r2SCAN meta-GGA run on additional H atom in a-Ru₈₀P₂₀, most stable site in one supercell, with Ru atoms at 1.74, 1.83 and 2.11 Å (remark: a learned potential made the glass) finished: vibrational frequency of H in the fixed host (lowest of three modes) = 576 cm⁻¹, vibrational frequency of H in the fixed host (middle of three modes) = 999 cm⁻¹, vibrational frequency of H in the fixed host (highest of three modes) = 1244 cm⁻¹
r2SCAN+rVV10 run on hydroxylated α-cristobalite SiO₂(101) (single silanols, 4.9 OH/nm²), reaction Sn-O-H* + GaMe3 → Sn-O-GaMe2* + CH4 (next cycle's ligand exchange; following O-H* + SnCl4 → O-SnCl3* + HCl and then O-SnCl3* + H2O → O-SnCl2(OH)* + HCl and then O-SnCl2(OH)* + H2O → O-SnCl(OH)2* + HCl and then O-SnCl(OH)2* + H2O → O-Sn(OH)3* + HCl; the grafted Sn is bonded to one O and one OH of the surface), A_cell = 1.63 nm² (remark: the starting surface has a lower form) finished: length of the new Ga-O bond in the product = 1.95 Å
HSE06 ΔSCF on r2SCAN+rVV10 geometries run on bare diamond(100), with symmetric dimers (2×1), C atom (in C2H5S; bonded to 3 H and C) of reacted EtSH (split into C2H5S (on C) and H (on C)), coverage 0.99 per nm² (remark: not checked against measurements; other products may be lower) finished: core-level C 1s binding-energy shift (relative to C bonded to 3 H and C in gaseous EtSH) = -0.58 eV
HSE06 hybrid DFT run on β-gallium(III) oxide, Li_Ga-Sn_Ga associate, charge +1, spin 1, on the Ga site with 4 O at a mean 1.84 Å and the Ga site with 6 O at a mean 2.00 Å, about Cs symmetry, nucleus: O with 3 Ga at 1.85 to 1.96 Å, 2.51 Å from the atom with the most spin, mean of 2 alike finished: net p spin on the atom (in its PAW sphere) = 0.102 electrons